Calculated properties

Task: estimate the r2SCAN meta-GGA result for a neutral vacancy on the P sublattice (next to 6 Pd and 3 Sc) in scandium palladium phosphide ScPdP (space group P31m) (27-atom cell, from the pure elements).
Answer: formation energy 2.05 eV

Task: estimate the DFT-LDA result for a neutral vacancy on the Bi sublattice (next to 3 Bi and 3 Se) in tin bismuth selenide SnBiSe (space group P3m1) (24-atom cell, from the pure elements).
Answer: formation energy 1.52 eV

Q: What does HSE06+D3(BJ) give for a neutral Hf vacancy (site 2 of 4) in Hf4ZrS9Se (space group P3m1) (60-atom cell, from the pure elements) (remark: doubtful: it includes the strain energy of another functional's geometry)?
A: The formation energy is 7.05 eV.

Q: What does GGA-PBEsol give for a neutral Mo vacancy (next to 4 Nb and 4 Ta) in TaNb3Mo4 (space group Pmmm) (32-atom cell, from the pure elements)?
A: The formation energy is 3.36 eV.